Computed values

Formula & Symmetry & Theory & Result \\
\hline
Sr3Au4Ge4 & Immm & DFT-r2SCAN & electrons per atom (filled shells, Au 5d) 9.6; band centre from the Fermi level (filled shells, Au 5d) -5.03 eV; electrons per atom (filled shells, Ge 4s) 1.7; band centre from the Fermi level (filled shells, Ge 4s) -8.33 eV; electrons per atom (filled shells, Ge 4p) 3.3; band centre from the Fermi level (filled shells, Ge 4p) -2.77 eV \\
Mg3HgO4 & Pmn21 & DFT-r2SCAN & bulk over shear modulus 3.09; longitudinal sound speed 5.59 km/s; transverse sound speed 2.66 km/s; mean sound speed 2.99 km/s; Debye temperature 378 K; minimum lattice thermal conductivity 1.1 W/(m K) \\
Zr2Mo & Cmcm & DFT-r2SCAN & electrons per atom (filled shells, Zr 4d) 3.0; band centre from the Fermi level (filled shells, Zr 4d) -1.51 eV; electrons per atom (filled shells, Mo 4d) 5.4; band centre from the Fermi level (filled shells, Mo 4d) -1.46 eV \\
Sc2MnFeSi2C & Cm & DFT-r2SCAN & field gradient Vzz (Mn) -4.42 ×10²¹ V/m²; field gradient's asymmetry (Mn) 0.13; quadrupole coupling size (Mn) 35.2 MHz; highest NQR line (Mn) 10.5 MHz; field gradient Vzz (Fe) -4.66 ×10²¹ V/m²; field gradient's asymmetry (Fe) 0.07 \\